First-principles data

Formula & Symmetry & System & Functional & Remark & Result \\
\hline
Ca3SeS2 & P-3m1 & S vacancy, in the growth that favours it most & r2SCAN with HSE06 band edges & further charges may be stable & defect formation energy ΔH$_D$,q (q = +2, E$_F$ = E$_V$) -3.36 eV; defect formation energy ΔH$_D$,q (q = +1, E$_F$ = E$_V$) -2.01 eV; defect formation energy ΔH$_D$,q (q = 0, E$_F$ = E$_V$) 0.44 eV \\
MgHg$_3$Te$_4$ (magnesium mercury telluride) & P-43m & F$_\text{Te}$, defect formation energy minimized over growth conditions & r2SCAN+rVV10 with HSE06 band edges & - & defect formation energy ΔH$_D$,q (q = +1, E$_F$ = E$_V$) 1.53 eV; defect formation energy ΔH$_D$,q (q = 0, E$_F$ = E$_V$) 2.29 eV; defect formation energy ΔH$_D$,q (q = -1, E$_F$ = E$_V$) 3.11 eV \\
Y(SeO3)F & P21/m & F on O's site, site 2e at 0.08 0.25 0.48, in the growth that favours it most & r2SCAN with HSE06 band edges & - & defect formation energy ΔH$_D$,q (q = +1, E$_F$ = E$_V$) -0.84 eV; defect formation energy ΔH$_D$,q (q = 0, E$_F$ = E$_V$) 1.40 eV; defect formation energy ΔH$_D$,q (q = -1, E$_F$ = E$_V$) 4.65 eV \\
BaSr$_3$O$_4$ (barium strontium oxide) & Cmmm & Ba$_\text{Sr}$, defect at 4f (0.25, 0.25, 0.5), synthesis conditions under which it forms most readily & r2SCAN with HSE06 band edges & - & defect formation energy ΔH$_D$,q (q = 0, E$_F$ = E$_V$) 0.17 eV \\
MgZrN$_2$ (magnesium zirconium nitride) & R-3m & Al$_\text{Zr}$, defect formation energy minimized over growth conditions & r2SCAN with HSE06 band edges & - & defect formation energy ΔH$_D$,q (q = +1, E$_F$ = E$_V$) 3.09 eV; defect formation energy ΔH$_D$,q (q = 0, E$_F$ = E$_V$) 2.89 eV; defect formation energy ΔH$_D$,q (q = -1, E$_F$ = E$_V$) 2.90 eV \\
yttrium aluminum garnet (Y$_3$Al$_5$O$_{12}$) & - & Va$_\text{Y}$, defect formation energy minimized over growth conditions & r2SCAN with HSE06 band edges & - & defect formation energy ΔH$_D$,q (q = +3, E$_F$ = E$_V$) 6.02 eV; defect formation energy ΔH$_D$,q (q = -2, E$_F$ = E$_V$) 9.51 eV; defect formation energy ΔH$_D$,q (q = -3, E$_F$ = E$_V$) 12.24 eV \\
Al7BN8 & Cm & Hf on Al's site, site 4b at 0.34 0.24 0.17, in the growth that favours it most & r2SCAN with HSE06 band edges & - & defect formation energy ΔH$_D$,q (q = +1, E$_F$ = E$_V$) -1.62 eV; defect formation energy ΔH$_D$,q (q = 0, E$_F$ = E$_V$) 2.24 eV; defect formation energy ΔH$_D$,q (q = -1, E$_F$ = E$_V$) 6.52 eV; defect formation energy ΔH$_D$,q (q = -2, E$_F$ = E$_V$) 11.84 eV; defect formation energy ΔH$_D$,q (q = -3, E$_F$ = E$_V$) 16.91 eV \\
Zn$_2$GeSiN$_4$ & I-4 & Al$_\text{Si}$, in equilibrium with the competing phases the host would decompose into & r2SCAN with HSE06 band edges & - & defect formation energy ΔH$_D$,q (q = +1, E$_F$ = E$_V$) 2.44 eV; defect formation energy ΔH$_D$,q (q = 0, E$_F$ = E$_V$) 2.44 eV; defect formation energy ΔH$_D$,q (q = -1, E$_F$ = E$_V$) 3.06 eV \\
K$_2$LiAlP$_2$ (potassium lithium aluminum phosphide) & Ibam & Ba$_\text{K}$, defect formation energy minimized over growth conditions & r2SCAN with HSE06 band edges & further charges may be stable & defect formation energy ΔH$_D$,q (q = +1, E$_F$ = E$_V$) -1.02 eV; defect formation energy ΔH$_D$,q (q = 0, E$_F$ = E$_V$) 1.30 eV; defect formation energy ΔH$_D$,q (q = -1, E$_F$ = E$_V$) 4.17 eV \\
AuAsS & Pca2$_1$ & Br$_\text{S}$, defect formation energy minimized over growth conditions & r2SCAN+rVV10 with HSE06 band edges & - & defect formation energy ΔH$_D$,q (q = +1, E$_F$ = E$_V$) 1.35 eV; defect formation energy ΔH$_D$,q (q = 0, E$_F$ = E$_V$) 1.91 eV; defect formation energy ΔH$_D$,q (q = -1, E$_F$ = E$_V$) 2.54 eV \\
Ti2Pd2AlSb & I-42d & Ge on Sb's site, in the growth that favours it most & r2SCAN with HSE06 band edges & - & defect formation energy ΔH$_D$,q (q = 0, E$_F$ = E$_V$) 1.38 eV; defect formation energy ΔH$_D$,q (q = -1, E$_F$ = E$_V$) 1.47 eV \\
PbIBr & Pnma & Va$_\text{Br}$, defect formation energy minimized over growth conditions & r2SCAN+rVV10 with HSE06 band edges & further charges may be stable & defect formation energy ΔH$_D$,q (q = +1, E$_F$ = E$_V$) -1.49 eV; defect formation energy ΔH$_D$,q (q = -1, E$_F$ = E$_V$) 3.20 eV \\